DFT-PBE predicts that Te substituting for P in LaRu2P2 (I4/mmm) (1 in 10) has a N(E) within ~0.4 eV of E<sub>F</sub> of 0.501 states/eV per atom. DFT-r2SCAN gives ordered Sn<sub>0.25</sub>Si<sub>0.75</sub> (P1) a N(E) within ~0.4 eV of E<sub>F</sub> of 0.117 states/eV per atom. DFT-PBEsol predicts that an arsenic dopant on a nitrogen site (site 3 of 3) in Ti<sub>3</sub>CN<sub>2</sub> (P-1) (1 in 12) has a N(E) within ~0.4 eV of E<sub>F</sub> of 0.350 states/eV per atom. BLYP predicts that a neutral Mo-on-W antisite in NbWMoSi6 (I4mm) (36-atom cell) has a N(E) within ~0.4 eV of E<sub>F</sub> of 0.227 states/eV per atom.